## Ta2AlC (P63/mmc), chlorine trapped by the tantalum vacancy
PBEsol on rescaled r2SCAN geometries results
remark: not checked against measurements
log10 of the vacancies per host atom needed to trap half of the Cl (100 °C): -22.2
log10 of the vacancies per host atom needed to trap half of the Cl (400 °C): -12.7
log10 of the vacancies per host atom needed to trap half of the Cl (800 °C): -8.3

## ZrSi2 (Cmcm), chlorine trapped by the silicon vacancy, energetically preferred site on the Si sublattice
r2SCAN results
remark: not checked against measurements; includes the vacancy's move to another kind of site
log10 of the vacancies per host atom needed to trap half of the Cl (100 °C): -49.1
log10 of the vacancies per host atom needed to trap half of the Cl (400 °C): -27.3
log10 of the vacancies per host atom needed to trap half of the Cl (800 °C): -17.2

## Ti2CN (I41/amd), Cl trapped at a vacancy of N
r2SCAN+rVV10 on rescaled r2SCAN geometries results
remark: not checked against measurements; the lowest interstitial has a host atom off its site, which may take a high barrier to reach; in the undisturbed crystal it would dissolve less, bind to vacancies much more strongly and perhaps move faster; the small cell strains the interstitial, raising its energy
log10 of the vacancies per host atom needed to trap half of the Cl (100 °C): -84.7
log10 of the vacancies per host atom needed to trap half of the Cl (400 °C): -46.7
log10 of the vacancies per host atom needed to trap half of the Cl (800 °C): -29.1